Calculations on Cu$_4$NBr (space group #215) with PBE (remark: doubtful) yield a hole eff. mass (directional harmonic avg.) of 1.124 m0.
Calculations on PtNi$_3$ (space group #221) (at the lattice parameters of Ni$_3$Fe) with PBEsol yield an incompressibility of 371 GPa.